DFT results

Within the DFT code (rVV10), Zn ZIF with F at position 2 and Cl at 4 and 5 is found to have a static permittivity of 2.36, a density of 1.55 g/cm³ and a largest sphere that fits of 8.20 Å.

orthorhombic Rb3Cu3Se2S (Cmcm) (no spin) was studied in r²SCAN+rVV10, where its calculated band gap equals 1.75 eV.

Within DFT-r2SCAN, tetragonal Nd2Ni4GeP3 (P4mm) is found to have a density of 7.52 g/cm³, an energy above competing phases of 12 meV/atom and a states at Fermi level of 0.40 per eV per atom.

CaNiBi (P63/mmc) was studied in r²SCAN+rVV10, where its formation energy equals -0.45 eV/atom.

trigonal bismuth hafnium nitride Bi2Hf4N3 (P-3m1) was studied in DFT-r2SCAN, where its calculated band gap equals 0.00 eV.

Within DFT-r2SCAN, orthorhombic ThAlGeSi (Cmcm) is found to have a calculated band gap of 0.00 eV.

orthorhombic ZrNBr (Pmmn) was studied in rev-vdW-DF2, where its net magnetic moment equals 0.00 μB/atom.

CuInSe2:Li (30% CuGaSe2, [Li] = 10^19 cm⁻³, growth temperature 580 °C, anion share 1, Cu share 0.75) was studied in r²SCAN, where its acceptor level equals 0.0393 eV.